Calculated properties

Calculations on Ga in solid solution in molybdenum silicide (Mo$_{3}$Si) (Pm$\bar{3}$n, cubic) (chemical potentials bounded by the elemental phases or spontaneous vacancy formation, competing compounds not considered) with PBEsol on r²SCAN geometries (remark: the same calculation in r2SCAN missed its lab check; this route is in doubt) yield an equilibrium activation energy of diffusion by Mo vacancies, from its most stable site (Mo-rich) of 6.64 eV and an equilibrium activation energy of diffusion by Mo vacancies, from its most stable site (Si-rich) of 4.18 eV.

With PBEsol on r²SCAN geometries, we obtain for V in solid solution in molybdenum carbide (Mo$_{2}$C) (Pbcn, orthorhombic) (chemical potentials bounded by the elemental phases or spontaneous vacancy formation, competing compounds not considered) (remark: the same calculation in r2SCAN missed its lab check; this route is in doubt) an equilibrium activation energy of diffusion by Mo vacancies, from its most stable site (Mo-rich) of 5.60 eV and an equilibrium activation energy of diffusion by Mo vacancies, from its most stable site (C-rich) of 5.30 eV.